DFT results

| Formula | Symmetry | System | Theory | Atomic volume [Å³/atom] |
|---|---|---|---|---|
| tetragonal TiAl2SrO6 | I-42m | - | DFT-PBEsol | 9.9 |
| trigonal CrWN2 | P3m1 | - | DFT-PBE | 11.2 |
| rhombohedral TiZrGe2 | R-3m | -0.8% [0001] uniaxial strain | DFT-PBE | 19.0 |
| rhombohedral lithium osmate | R-3c | +0.75% biaxial strain parallel to (0001) | LAK | 10.2 |